## ordered K1.5Rb0.5InSb (Pm, monoclinic)
DFT-r2SCAN results
volume: 37.6 Å³ per atom

## W3MoRu2 (Cmmm)
PET-OMAD-S (machine-learned potential) results
volume: 15.0 Å³ per atom

## HfS2 (hafnium(IV) sulfide) (R-3m, rhombohedral)
vdW-DF-cx results
volume: 22.3 Å³ per atom

## PbSi6C (P3m1, trigonal)
GFN1-xTB (tight binding) results
volume: 20.2 Å³ per atom

## Ti3Pb (Cmcm, orthorhombic)
DFT-PBEsol results
volume: 17.9 Å³ per atom

## Mo3C2 (R-3c, rhombohedral)
BLYP results
volume: 12.3 Å³ per atom

## CaCd5 (P6/mmm, hexagonal)
MS-B86bl results
volume: 24.2 Å³ per atom

## Ag2ZnPbTe4 (I-4)
DFT-HSE06 results
volume: 33.2 Å³ per atom